Simulation summary

## PbZnS2 (Pmn21)
HSE06 hybrid DFT results
V/N: 26.1 Å^3/atom

## tetragonal CdZn2S3 (#119), -1.5% biaxial strain in the (001) plane
PET-MAD-S 1.6 (machine-learned potential) results
V/N: 21.1 Å^3/atom